Simulation summary

1. Ru (10-11) GB with O interstitials at sites 1 and 2: DFT (r2SCAN) per-defect segregation energy -2.00 eV, grain boundary excess energy -4.30 J/m2, grain boundary expansion 1.23 Å